Computed values

compound	space group	system	theory	ionization potential [eV]
CdHg2Te3	Imm2	(010) surface plane, slab thickness = 13.8 Å	PBEsol	5.03